DFT results

r²SCAN gives a Ga atom (bonded to 5 O; 3.58 Å from the defect) at an O vacancy (charge +2; the missing O was bonded to 2 Ga and 1 Zn; nearest metals Zn at 1.9 Å, Ga at 1.9 Å, Ga at 3.0 Å, Zn at 3.3 Å and Ga at 3.5 Å) in gallium zinc oxide (amorphous, 2 Ga per 1 Zn) (remark: such values missed their lab check; a learned potential made the glass) a ⁷¹Ga quadrupolar coupling constant C_Q of 14.3 MHz and a η (EFG) of 0.48.